DFT results

the gas-phase reaction CH3CH2CH2N(CH3)CH3 → HN(CH3)2 + CH3CHCH2
functional: PBE0-D3(BJ)
remark: not checked against measurements
heat of reaction, ΔH, at 298 K: 84.7 kJ mol⁻¹
entropy change on reaction at a temperature of 298 K and a pressure of 1 bar: 176 J/(mol K)

gas-phase reaction SnMe(NMe2)3 → SnHMe(NMe2)2 + MeN=CH2
functional: r²SCAN-D4//PBE0-D3(BJ)
remark: not checked against measurements
ΔrH(298 K): 101.5 kJ mol⁻¹